## intermetallic RbAu5 (space group P6/mmm, no. 191)
DFT (PBEsol) results
density of states N(E) averaged over approximately E_F ± 0.2 eV: 0.201 states/eV per atom

## Mo3Cr3Sn2 (space group R32)
DFT (PBE) results
density of states N(E) averaged over approximately E_F ± 0.2 eV: 0.809 states/eV per atom

## strontium titanium bismuth oxide Sr2TiBiO6 (space group P4/mmm, no. 123)
DFT (PBE) results
remark: doubtful
density of states N(E) averaged over approximately E_F ± 0.2 eV: 0.063 states/eV per atom

## TaSi4C3Ge2 (space group P3m1), at 2 GPa
r2SCAN meta-GGA results
density of states N(E) averaged over approximately E_F ± 0.2 eV: 0.270 states/eV per atom

## iridium nickel germanide IrNiGe (space group P63/mmc, no. 194)
DFT (PBEsol) results
density of states N(E) averaged over approximately E_F ± 0.2 eV: 0.514 states/eV per atom

## nickel indium arsenide Ni6InAs (space group P4/mmm, no. 123), biaxially strained by +1.2% in the (100) plane
DFT (PBEsol) results
remark: doubtful
density of states N(E) averaged over approximately E_F ± 0.2 eV: 0.597 states/eV per atom

## tin rhenium selenide SnReSe4 (space group P2/m, no. 10)
LDA (VWN) results
density of states N(E) averaged over approximately E_F ± 0.2 eV: 0.774 states/eV per atom
spin polarisation in the vicinity of the Fermi level: 11.65 %
maximum spin magnetic moment on a single atom: 0.301 μ_B

## intermetallic Cu3Sn (space group P-6m2, no. 187)
DFT (PBEsol) results
density of states N(E) averaged over approximately E_F ± 0.2 eV: 0.420 states/eV per atom

## ordered Zr0.8Ti0.2N (space group R-3m, no. 166)
DFT (PBEsol) results
density of states N(E) averaged over approximately E_F ± 0.2 eV: 0.344 states/eV per atom

## C54-TiSi2, under uniaxial strain of +1.5% in the [010] direction
DFT (PBEsol) results
density of states N(E) averaged over approximately E_F ± 0.2 eV: 0.367 states/eV per atom
strain energy per atom: 2.999 meV per atom
tension-positive uniaxial stress: 4.780 GPa

## AlCNi3 (space group Pm-3m, no. 221), under uniaxial strain of +3% in the [110] direction
DFT-LDA results
density of states N(E) averaged over approximately E_F ± 0.2 eV: 0.423 states/eV per atom

## intermetallic MnPtCoPd (space group P4mm, no. 99)
DFT (PBEsol) results
remark: not the ground state
density of states N(E) averaged over approximately E_F ± 0.2 eV: 0.900 states/eV per atom
average Fermi velocity: 3.090 10⁵ m/s
spin polarisation in the vicinity of the Fermi level: -58.65 %
maximum spin magnetic moment on a single atom: 3.634 μ_B
free-carrier plasma energy averaged over all directions: 5.680 eV
ab-plane unscreened plasma frequency: 5.993 eV

## intermetallic Ir2Pd (space group I4/mmm, no. 139), under uniaxial strain of -2% in the [001] direction
SCAN results
density of states N(E) averaged over approximately E_F ± 0.2 eV: 1.142 states/eV per atom

## SnSiGe2 (space group R3m)
WC results
remark: doubtful
density of states N(E) averaged over approximately E_F ± 0.2 eV: 0.054 states/eV per atom

## α-MoSi2 (space group I4/mmm, no. 139), under uniaxial strain of +2.4% in the [001] direction
DFT (PBE) results
density of states N(E) averaged over approximately E_F ± 0.2 eV: 0.108 states/eV per atom
strain energy per atom: 10.24 meV per atom
tension-positive uniaxial stress: 9.946 GPa

## cadmium carbide Cd2C (space group Fm-3m, no. 225)
DFT (PBEsol) results
density of states N(E) averaged over approximately E_F ± 0.2 eV: 0.132 states/eV per atom
Hill-averaged shear modulus G_H: 37.54 GPa
Young's modulus E in the Hill approximation: 100.1 GPa
second-order elastic constant C11: 196.3 GPa
second-order elastic constant C12: 51.66 GPa
second-order elastic constant C44: 23.41 GPa

## delta-WN
DFT (PBE) results
density of states N(E) averaged over approximately E_F ± 0.2 eV: 0.517 states/eV per atom
average Fermi velocity: 6.998 10⁵ m/s

## collapsed tetragonal CaFe2As2 (space group I4/mmm), -1.6% biaxial strain in the (110) plane
TPSS results
density of states N(E) averaged over approximately E_F ± 0.2 eV: 0.487 states/eV per atom
strain energy per atom: 5.431 meV per atom
direction-averaged in-plane stress σ_ip (positive for tension): -3.410 GPa

## NiCu2Zn (space group P4/mmm)
r2SCAN meta-GGA results
density of states N(E) averaged over approximately E_F ± 0.2 eV: 0.282 states/eV per atom
average Fermi velocity: 6.408 10⁵ m/s

## intermetallic YCoGa5 (space group P4/mmm, no. 123)
DFT (PBE) results
density of states N(E) averaged over approximately E_F ± 0.2 eV: 0.301 states/eV per atom

## intermetallic Ni3Sn2Bi2 (space group Cm, no. 8), under uniaxial strain of +3% in the [100] direction
r²SCAN+rVV10 results
density of states N(E) averaged over approximately E_F ± 0.2 eV: 0.424 states/eV per atom

## lanthanum nickel arsenide LaNi2As2 (space group I4/mmm, no. 139), pressure: 1.5 GPa
DFT (PBEsol) results
density of states N(E) averaged over approximately E_F ± 0.2 eV: 0.447 states/eV per atom

## cubic Laves phase LaAl2 (space group Fd-3m, no. 227), pressure: 3 GPa
PBEsol+D3(BJ)+SOC results
density of states N(E) averaged over approximately E_F ± 0.2 eV: 0.604 states/eV per atom

## zirconium molybdenum silicide Zr3MoSi4 (space group Pm, no. 6), constrained to the Ti3MoSi4 lattice
DFT (PBE) results
density of states N(E) averaged over approximately E_F ± 0.2 eV: 0.507 states/eV per atom

## hafnium tantalum nitride HfTaN2 (space group P-6m2, no. 187)
DFT (PBEsol) results
density of states N(E) averaged over approximately E_F ± 0.2 eV: 0.314 states/eV per atom
average Fermi velocity: 5.055 10⁵ m/s

## B20 NiSi (space group P213), +4.5% uniaxial strain along [110]
r2SCAN meta-GGA results
density of states N(E) averaged over approximately E_F ± 0.2 eV: 0.288 states/eV per atom

## BSi2N (space group Pmm2, no. 25)
DFT (PBE) results
density of states N(E) averaged over approximately E_F ± 0.2 eV: 0.179 states/eV per atom
average Fermi velocity: 8.103 10⁵ m/s

## intermetallic TaWCo6 (space group P4/mmm, no. 123), biaxially strained by -0.8% in the (001) plane
rSCAN results
density of states N(E) averaged over approximately E_F ± 0.2 eV: 0.834 states/eV per atom

## NiAs-type MoN, pressure: 2.5 GPa
r²SCAN+rVV10 results
density of states N(E) averaged over approximately E_F ± 0.2 eV: 0.450 states/eV per atom
average Fermi velocity: 7.228 10⁵ m/s

## IrPt3GeSi3 (space group R3, no. 146), pressure: 4.5 GPa
DFT (PBEsol) results
density of states N(E) averaged over approximately E_F ± 0.2 eV: 0.260 states/eV per atom

## intermetallic Pt3PdFe3 (space group R3, no. 146)
DFT (PBE) results
density of states N(E) averaged over approximately E_F ± 0.2 eV: 0.851 states/eV per atom
spin polarisation in the vicinity of the Fermi level: -54.43 %
maximum spin magnetic moment on a single atom: 2.915 μ_B

## intermetallic Ni3Cu (space group I4/mmm, no. 139)
DFT (PBEsol) results
density of states N(E) averaged over approximately E_F ± 0.2 eV: 1.268 states/eV per atom
average Fermi velocity: 2.143 10⁵ m/s
spin polarisation in the vicinity of the Fermi level: -70.86 %
maximum spin magnetic moment on a single atom: 0.596 μ_B